At the GGA-PBEsol level, RbBa2TaO5 (Immm) shows a bulk modulus B of 91 GPa.
At the SOGGA level, In3BN4 (P-43m) shows a bulk modulus B of 176 GPa.
According to GGA-PBEsol, Ta2O5 (Cmmm) (at 3 GPa) has a bulk modulus B of 243 GPa.
According to MACE-MPA-0 (machine-learned potential), CsLiOsO4 (I-4) has a bulk modulus B of 24 GPa.
According to HSE06 hybrid DFT, Pd2NiGa (P4/mmm) has a bulk modulus B of 165 GPa.
According to GGA-PBEsol, MgLu3Y2 (P4/mmm) has a bulk modulus B of 44 GPa.
According to PET-OMAD-S (machine-learned potential), rock-salt GaN has a bulk modulus B of 247 GPa. When it is measured, the bulk modulus is 208 GPa (rock salt, high-pressure phase, bulk sample, high-pressure X-ray diffraction).
According to MACE-MPA-0 (machine-learned potential), B5P2As2Sb (R3m) has a bulk modulus B of 151 GPa.